alpha-quartz SiO$_{2}$ (P3$_{2}$21), F$_\text{O}$–S$_\text{O}$ complex, charge 0, spin 1/2, about C1 symmetry, nucleus: O with 2 Si at 1.62 to 1.64 Å, 1.64 Å from the atom with the most spin by r2SCAN on HSE06 geometries (remark: this charge is never the stable one) -> ¹⁷O nuclear quadrupole coupling e²Qq/h -4.48 MHz, net unpaired spin inside the atomic Voronoi polyhedron 0.063 electrons
Y/Cl co-substituted polar orthorhombic ZrO$_{2}$, Y at 6.25% of the cation sublattice and Cl at 3.12% of the anion sublattice, zero stress, one Zr$_{30}$Y$_{2}$O$_{62}$Cl$_{2}$ SQS supercell, coherent switching path through the t-phase by DFT-LDA (remark: the same calculation in r2SCAN+rVV10 missed its lab check; real films switch at far lower fields) -> intrinsic coercive field from max. dE/dP along the path, forward switching 12.3 MV/cm, intrinsic coercive field for backward switching, from the steepest slope of the energy path 9.7 MV/cm
orthorhombic Sb2Se3 (Pnma), K on Sb's site, on the 4c site with 6 Se neighbours at a mean 2.95 Å by r2SCAN+rVV10 with HSE06 band edges -> 0–0 transition energy for electron capture starting from charge state 0 0.75 eV
a-InGaZnO (In:Ga:Zn = 1:3:6), O atom (bonded to 1 Ga and 3 Zn; 3.45 Å from the defect) at an O vacancy (charge 0; the missing O was bonded to 4 Zn; nearest metals Zn at 1.6 Å, Zn at 1.8 Å, Zn at 1.8 Å, Zn at 2.9 Å and Zn at 3.1 Å) by r²SCAN (remark: not checked against measurements; a learned potential made the glass; with the core hole its sign may differ) -> initial-state oxygen 1s core-electron binding energy minus its mean value in the film without defects 0.36 eV, initial-state oxygen 1s core-electron binding energy minus that of the same atom without the defect -0.01 eV
β-Si3N4(0001) with 6.0 NH2 and 6.0 NH per nm², etch step (*N)2SiF2 + HF(g) + HF(g) → (*N)SiF3 + *NH + HF(g) (HF breaking the Si-N back bond, with a second HF as the proton's relay; once the site has reacted with 1 HF; the site also has a dative bond to *NH2), 1.50 nm² cell by transition-state theory on ωB97M-V//r2SCAN+rVV10 (remark: r2SCAN+rVV10 missed its lab check on barriers; a barrierless path may exist; a higher saddle may lie on the way; a lower path may exist; the saddle covers only a later part of the step) -> log10 of the rate constant (s⁻¹) from the adsorbed state at 25 °C -5.9, log10 of the rate constant (s⁻¹) from the adsorbed state at 250 °C 2.0, log10 of the rate constant (s⁻¹) from the adsorbed state at 600 °C 6.3
fluorinated monoclinic ZrO2(-111), with 18.0 F per nm², ligand transfer F* + AlCl(CH3)2 → Cl* + AlF(CH3)2, which hands Cl to a top Zr atom (originally bonded to 5 F and 3 O; already with 2 Cl in place of as many F), 1.33 nm² cell by transition-state theory on RPBE//r2SCAN+rVV10 (remark: r2SCAN+rVV10 missed its lab check on barriers; the starting surface has a lower form; the surface is metastable, as it has a lower form) -> log10 r (r in s⁻¹ per free site) from the gas phase at 1 Torr, 150 °C -12.9, log10 r (r in s⁻¹ per free site) from the gas phase at 1 Torr, 250 °C -10.6, log10 r (r in s⁻¹ per free site) from the gas phase at 1 Torr, 350 °C -9.0
HfO$_{2}$ (Pca2$_{1}$), La$_\text{Hf}$–Mg$_\text{Hf}$ complex, charge 0, spin 1/2, about C1 symmetry, nucleus: Mg with 7 O at 2.00 to 2.46 Å, part of the defect, 2.46 Å from the atom with the most spin by HSE (remark: the electron may be partly the host's own; the isotropic part lacks core polarization) -> ²⁵Mg isotropic hyperfine coupling constant 0.74 MHz, b(²⁵Mg) = (A∥ − a)/2 -0.24 MHz
ordered Hf$_{0.5}$Zr$_{0.5}$O$_{2}$ (Pc), Ga$_\text{Hf}$–W$_\text{Hf}$ complex, polar orthorhombic phase, Hf and Zr in alternate (001) planes, charge -2, spin 3/2, about C1 symmetry, nucleus: O with 1 Ga at 1.93 Å, 1 W at 2.10 Å and 1 Zr at 2.13 Å, 2.1 Å from the atom with the most spin by DD-PBE0 on HSE06 geometries -> ¹⁷O isotropic hyperfine coupling constant -0.09 MHz, anisotropic part b of the ¹⁷O hyperfine interaction (A∥ = a$_{iso}$ + 2b) 2.09 MHz, ¹⁷O nuclear quadrupole coupling e²Qq/h 4.01 MHz, net unpaired spin inside the atomic Voronoi polyhedron 0.104 electrons